First-principles data

According to HSEsol, a (110) film of PtPdTe4 (about 12 Å thick (on the ordered crystal's own axes)) has a computed band gap of 0.00 eV.
According to optB88-vdW, Sn4SeSTe2 (Pm, #6) has a mean electron mass of 0.20 m_e.